Simulation summary

DFT (r2SCAN) run on amorphous In-Ga-Zn oxide (In:Ga:Zn = 4:1:1), O atom (bonded to 3 In and 1 Ga; 2.66 Å from the defect) at an O vacancy holding one H (charge +1; as H on metal; the missing O was bonded to 2 In, 1 Ga and 1 Zn; nearest metals Ga at 2.0 Å, Zn at 2.2 Å, In at 2.4 Å, In at 2.6 Å and In at 2.8 Å) (remark: such values missed their lab check; a learned potential made the glass; the sign means little, as η is near 1) finished: ¹⁷O C_Q = -1.63 MHz, η (EFG) = 0.90
DFT (r2SCAN) run on amorphous multicomponent oxide with In, Ga and Zn cations in a mole ratio of 1:1:2, O atom (bonded to 1 Ga and 2 Zn; 2.71 Å from the defect) at an O vacancy holding one H (charge +1; as H on metal; the missing O was bonded to 1 In, 1 Ga and 2 Zn; nearest metals Zn at 1.9 Å, Ga at 1.9 Å, In at 2.2 Å, Zn at 2.4 Å and In at 3.4 Å) (remark: such values missed their lab check; a learned potential made the glass) finished: ¹⁷O C_Q = 3.75 MHz, η (EFG) = 0.13
LAK on r2SCAN geometries run on amorphous InGaZnO4 of low density (5.53 g/cm³), O atom (bonded to 2 In and 1 Ga; 3.38 Å from the defect) at an O vacancy holding two H (charge 0; as two H on metals; the missing O was bonded to 3 In and 1 Ga; nearest metals Ga at 1.9 Å, In at 2.3 Å, In at 2.4 Å, In at 2.8 Å and In at 3.6 Å) (remark: such values missed their lab check; a learned potential made the glass; includes a lasting rearrangement of the glass) finished: ¹⁷O C_Q = 4.75 MHz
DFT (r2SCAN) run on amorphous multicomponent oxide with In, Ga and Zn cations in a mole ratio of 4:2:3, O atom (of a hydroxyl; neighbours Zn at 2.12 Å (which has 4 O), In at 2.22 Å (6 O), In at 2.38 Å (4 O); H at 0.975 Å; 0.98 Å from the defect) at interstitial H (charge -1; as a hydroxyl; nearest metals Zn at 2.7 Å, Ga at 2.7 Å, Zn at 2.7 Å, In at 2.8 Å and In at 3.0 Å) (remark: such values missed their lab check; a learned potential made the glass; metals trap two of the electrons, and in HSE06 such forms are almost never as stable as charge +1; includes a lasting rearrangement of the glass) finished: ¹⁷O C_Q = -5.48 MHz, η (EFG) = 0.59
HSE06 on r2SCAN geometries run on amorphous multicomponent oxide with In, Ga and Zn cations in a mole ratio of 3:2:1, O atom (bonded to 1 In, 2 Ga and 1 Zn; to 1 In and 2 Ga without the defect; 3.03 Å from the defect) at an O vacancy holding two H (charge +2; as one H on metal and a hydroxyl; the missing O was bonded to 2 In and 1 Zn; nearest metals In at 1.9 Å, Zn at 2.3 Å, In at 2.6 Å, Ga at 2.9 Å and Ga at 3.3 Å) (remark: such values missed their lab check; a learned potential made the glass) finished: ¹⁷O C_Q = 2.81 MHz
HSE06 on r2SCAN geometries run on amorphous multicomponent oxide with In, Ga and Zn cations in a mole ratio of 5:1:6, O atom (bonded to 1 In, 1 Ga and 2 Zn; 3.08 Å from the defect) at interstitial H (charge +1; as a hydroxyl; nearest metals Zn at 2.6 Å, Zn at 2.6 Å, In at 2.6 Å, Zn at 2.8 Å and Zn at 2.8 Å) (remark: such values missed their lab check; a learned potential made the glass; includes a lasting rearrangement of the glass) finished: ¹⁷O C_Q = -2.46 MHz
DFT (r2SCAN) run on amorphous In-Ga-Zn oxide (In:Ga:Zn = 1:3:2), O atom (bonded to 4 Zn; 2.43 Å from the defect) at an O vacancy (charge 0; the missing O was bonded to 1 In, 1 Ga and 2 Zn; nearest metals Ga at 1.5 Å, Zn at 1.5 Å, Zn at 2.3 Å, In at 2.7 Å and Ga at 3.4 Å) (remark: such values missed their lab check; a learned potential made the glass) finished: ¹⁷O C_Q = 2.81 MHz, η (EFG) = 0.84
DFT (r2SCAN) run on amorphous multicomponent oxide with In, Ga and Zn cations in a mole ratio of 1:3:6, O atom (bonded to 1 In, 1 Ga and 2 Zn; 2.45 Å from the defect) at an O vacancy holding one H (charge +1; as H on metal; the missing O was bonded to 2 Ga and 2 Zn; nearest metals Ga at 1.8 Å, Ga at 2.3 Å, Zn at 2.3 Å, Zn at 2.5 Å and Zn at 3.2 Å) (remark: such values missed their lab check; a learned potential made the glass) finished: ¹⁷O C_Q = 3.71 MHz, η (EFG) = 0.52
LAK on r2SCAN geometries run on amorphous In-Ga oxide (In:Ga = 1:2), O atom (bonded to 2 In and 1 Ga at 1.87 to 2.05 Å), defect-free, quenched sample 1 (remark: such values missed their lab check; a learned potential made the glass) finished: ¹⁷O C_Q = 4.84 MHz
HSE06 on r2SCAN geometries run on amorphous multicomponent oxide with In, Ga and Zn cations in a mole ratio of 1:2:1, O atom (bonded to 2 Ga and 1 Zn; 2.76 Å from the defect) at an O vacancy holding one H (charge -1; as H on metal; the missing O was bonded to 3 Ga; nearest metals Ga at 1.4 Å, Zn at 2.0 Å, Ga at 2.3 Å, Zn at 3.0 Å and Ga at 3.2 Å) (remark: such values missed their lab check; a learned potential made the glass; metals trap two of the electrons, and in HSE06 such forms are almost never as stable as charge +1) finished: ¹⁷O C_Q = 5.30 MHz
HSE06 on r2SCAN geometries run on amorphous multicomponent oxide with In, Ga and Zn cations in a mole ratio of 5:1:3, O atom (bonded to 1 In, 1 Ga and 2 Zn; 2.55 Å from the defect) at an O vacancy holding one H (charge +1; as H on metal; the missing O was bonded to 3 In and 1 Ga; nearest metals Ga at 1.8 Å, In at 2.2 Å, In at 2.3 Å, In at 2.3 Å and In at 3.4 Å) (remark: such values missed their lab check; a learned potential made the glass) finished: ¹⁷O C_Q = 2.95 MHz
HSE06 on r2SCAN geometries run on amorphous In-Ga-Zn oxide (In:Ga:Zn = 2:1:1), O atom (bonded to 2 In, 1 Ga and 1 Zn at 1.82 to 2.45 Å), defect-free, quenched sample 5 (remark: such values missed their lab check; a learned potential made the glass; the sign means little, as η is near 1) finished: ¹⁷O C_Q = 2.94 MHz
DFT (r2SCAN) run on amorphous In-Zn oxide (In:Zn = 1:1), O atom (bonded to 4 Zn; 3.46 Å from the defect) at interstitial H (charge -1; as a hydroxyl; nearest metals Zn at 2.7 Å, In at 2.7 Å, In at 2.8 Å, Zn at 2.8 Å and In at 3.0 Å) (remark: such values missed their lab check; a learned potential made the glass; it may ionize in a larger cell; metals trap two of the electrons, and in HSE06 such forms are almost never as stable as charge +1; includes a lasting rearrangement of the glass) finished: ¹⁷O C_Q = -2.06 MHz, η (EFG) = 0.58
HSE06 on r2SCAN geometries run on amorphous multicomponent oxide with In, Ga and Zn cations in a mole ratio of 3:1:1, O atom (bonded to 4 In; 2.73 Å from the defect) at an O vacancy holding two H (charge 0; as two H on metals; the missing O was bonded to 3 In; nearest metals In at 2.0 Å, In at 2.2 Å, In at 2.5 Å, Zn at 2.6 Å and In at 3.6 Å) (remark: such values missed their lab check; a learned potential made the glass) finished: ¹⁷O C_Q = -2.29 MHz
DFT (r2SCAN) run on amorphous In-Ga-Zn oxide (In:Ga:Zn = 3:1:2), O atom (bonded to 2 In and 1 Ga; to 3 In without the defect; 2.73 Å from the defect) at an O vacancy holding one H (charge -1; as H on metal; the missing O was bonded to 3 In; nearest metals In at 1.5 Å, In at 2.2 Å, Ga at 2.5 Å, In at 2.7 Å and In at 3.5 Å) (remark: such values missed their lab check; a learned potential made the glass; it may ionize in a larger cell; metals trap two of the electrons, and in HSE06 such forms are almost never as stable as charge +1; includes a lasting rearrangement of the glass) finished: ¹⁷O C_Q = 4.27 MHz, η (EFG) = 0.69
LAK on r2SCAN geometries run on amorphous In-Ga oxide (In:Ga = 3:1), O atom (bonded to 2 In and 1 Ga; 3.03 Å from the defect) at interstitial H (charge -1; as a hydroxyl; nearest metals In at 2.6 Å, In at 2.6 Å, In at 2.6 Å, In at 2.8 Å and In at 3.1 Å) (remark: such values missed their lab check; a learned potential made the glass; it may ionize in a larger cell; metals trap two of the electrons, and in HSE06 such forms are almost never as stable as charge +1; includes a lasting rearrangement of the glass) finished: ¹⁷O C_Q = 3.17 MHz